First-principles data

compound; symmetry; system; theory; remark; result
Cr₃N₆W₂Zr; P312; -; MS-PBEl; doubtful; volume per atom 9.9 Å3/atom
Li₂Na₂O₄Ru; C2/m; Zn-on-Li substitution (Zn_Li), 1 in every 6 substituted; r2SCANh; "not the ground state; doubtful"; calculated largest eigenvalue gap in the neighborhood of the Fermi level 0.636 eV